| Formula | System | Method | Remark | Total binding energy of the two co-adsorbed molecules before reaction (negative if bound) [eV] |
|---|---|---|---|---|
| hydroxylated α-cristobalite SiO2(101) with 4.9 single silanols per nm² | etch step (*O)2SiF2 + HCl(g) + H2O(g) → (*O)SiClF2 + *OH + H2O(g) (HCl breaking the Si-O back bond, with H2O as the proton's relay; once the site has reacted with 1 HF), 1.63 nm² cell | HSE06-D3(BJ)//r2SCAN+rVV10 | not checked against measurements; a proton is already shared or passed in the adsorbed state | -0.98 |